According to RPBE, CdFeO₂ (P4/mmm) has a volume of 12.5 Å³ per atom. At the PBEsol level, La₅Si₅I₃ (C2/m) (-2% biaxial strain in the (001) plane) shows a volume of 27.6 Å³ per atom.